Formula, Symmetry, System, Theory, Remark, top zone-centre optical mode [cm⁻¹]
Ti2Sn intermetallic, P63/mmc, -, PET-MAD-S 1.6 (machine-learned potential), without LO-TO splitting, 284
merenskyite (PdTe2), -, -1.5% uniaxial strain along [0001], LDA, without LO-TO splitting, 189
YSbO3, R3m, -, r²SCAN, without LO-TO splitting, 680
MgYAl4 intermetallic, Immm, -, GGA-PBEsol, without LO-TO splitting, 339
Gd2Si2O7, C2/m, at 10 GPa, r²SCAN, without LO-TO splitting, 1084
AlBP2, Pmn21, -, GGA-PBEsol, without LO-TO splitting, 684
Co6Zn3Si2Ge, Cmmm, +2% biaxial strain in the (001) plane, GGA-PBEsol, without LO-TO splitting, 368
TiMo2SiC2, P63/mmc, -, PET-OMAD-S (machine-learned potential), without LO-TO splitting, 689
BeCdGe2As4, I-42m, -, GGA-PBEsol, without LO-TO splitting, 514
PbSi4C4Sn, P3m1, -, PET-OMat-S (machine-learned potential), without LO-TO splitting, 868
VFe2Rh intermetallic, I4/mmm, -, r²SCAN, doubtful; without LO-TO splitting, 293
zinc molybdenum nitride (ZnMoN2), P63/mmc, +1.5% biaxial strain in the (10-10) plane, HSE, without LO-TO splitting, 759